First-principles data

In2O3 (Ia-3) with Se on 3.12% of the In sites (9.5×10²⁰ cm⁻³), periodic array of neutral dopants, site beside 6 O, at the undoped r2SCAN lattice, site symmetry 1, no spin-orbit coupling | LAK on r2SCAN geometries (remark: not checked against measurements; another form is close in energy, and other methods may prefer it) | root-mean-square matrix element for electron scattering by dopants, multiplied by the cell volume, at wavevector transfer 0.62 Å⁻¹ and 1.21 eV from the band edge 99 eV Å³
R3m-phase InGaZnO4 doped on the Ga site at Re/(Re + Ga) = 11.1 at.% (1.4×10²¹ Re atoms/cm³), crystal with Ga and Zn in separate layers, periodic array of neutral dopants, at the undoped r2SCAN lattice, site symmetry m, no spin-orbit coupling | TASK on r2SCAN geometries (remark: not checked against measurements; another form is close in energy, and other methods may prefer it) | root-mean-square matrix element for electron scattering by dopants, multiplied by the cell volume, at wavevector transfer 0.73 Å⁻¹ and 1.51 eV from the band edge 45 eV Å³
β-Ga2O3 (C2/m) containing B_Ga defects at 6.3×10²⁰ cm⁻³ (1.67% of all Ga sites), periodic array of neutral dopants, site beside 4 O, at the undoped r2SCAN lattice, site symmetry m, no spin-orbit coupling | r²SCAN (remark: not checked against measurements; another form is close in energy, and other methods may prefer it) | root-mean-square matrix element for electron scattering by dopants, multiplied by the cell volume, at wavevector transfer 0.56 Å⁻¹ and 0.92 eV from the band edge 66 eV Å³
Si (Fd-3m) with Mn on 0.781% of the Si sites (3.9×10²⁰ cm⁻³), periodic array of neutral dopants, at the undoped r2SCAN lattice, no spin-orbit coupling | r²SCAN (remark: not checked against measurements) | root-mean-square matrix element for electron scattering by dopants, multiplied by the cell volume, at wavevector transfer 0.58 Å⁻¹ and 0.04 eV from the band edge 19 eV Å³
cubic ZnS (F-43m) with Br on 3.12% of the S sites (8.0×10²⁰ cm⁻³), periodic array of neutral dopants, at the undoped r2SCAN lattice, no spin-orbit coupling | LAK on r2SCAN geometries (remark: not checked against measurements) | root-mean-square matrix element for electron scattering by dopants, multiplied by the cell volume, at wavevector transfer 0.58 Å⁻¹ and 1.17 eV from the band edge 30 eV Å³
2H-MoS2:Se (P63/mmc, [Se] = 7.7×10²⁰ cm⁻³, 2.08% of S sites), bulk layered crystal, periodic array of neutral dopants, at the undoped r2SCAN+rVV10 lattice, no spin-orbit coupling | HSE06 on r2SCAN+rVV10 geometries (remark: not checked against measurements) | root-mean-square matrix element for electron scattering by dopants, multiplied by the cell volume, at wavevector transfer 1.32 Å⁻¹ and 0.00 eV from the band edge 22 eV Å³
S-doped BAs (F-43m, 6.25% of As sites substituted, 2.3×10²¹ cm⁻³), periodic array of neutral dopants, at the undoped r2SCAN lattice, no spin-orbit coupling | TASK on r2SCAN geometries (remark: not checked against measurements) | root-mean-square matrix element for electron scattering by dopants, multiplied by the cell volume, at wavevector transfer 1.31 Å⁻¹ and 0.22 eV from the band edge 12 eV Å³
Al-doped GaAs (F-43m, 6.9×10²⁰ cm⁻³, 3.12% of Ga sites substituted), periodic array of neutral dopants, at the undoped r2SCAN lattice, no spin-orbit coupling | TASK on r2SCAN geometries (remark: not checked against measurements) | root-mean-square matrix element for electron scattering by dopants, multiplied by the cell volume, at wavevector transfer 0.96 Å⁻¹ and 0.42 eV from the band edge 37 eV Å³